Computed values

1. Ti6PdSb2 (space group P-62m), pair: Pd Sb: PET-MAD, in a cluster expansion on structures that the potential relaxed and DFT didn't (remark: or higher) temperature of full disorder by a learned potential's cluster expansion 4000 K